1. dissociation of Mo(N(CH₃)₂)4* into Mo(CH₃NCH₂)(N(CH₃)₂)3* and H* on Mo(321) with 5.4 preadsorbed Al atoms per nm², 1.67 nm² surface supercell: rev-vdW-DF2 (remark: this method missed its lab check on clean surfaces' barriers) energy barrier for the surface reaction from the adsorbed initial state 0.21 eV, apparent activation energy relative to the gas-phase reactant -2.55 eV
2. HCHO* → HCO* + H* step on an Rh(111) slab with 2.5 Me-amd per nm² already adsorbed, 1.57 nm² cell, Me-amd: N,N'-dimethylacetamidinate: RPBE//rev-vdW-DF2 energy barrier for the surface reaction from the adsorbed initial state 0.12 eV, reverse reaction barrier with respect to separately adsorbed products 0.67 eV
3. dissociation of adsorbed N₂O into adsorbed NO and N on CO-precovered Ru(0001) (9.8 CO per nm²), 1.02 nm² surface supercell: RPBE//rev-vdW-DF2 (remark: the barrier may be too high, as the path starts above the reactants' lowest state; the reactant is unbound in this method, so this means little) energy barrier for the surface reaction from the adsorbed initial state 0.62 eV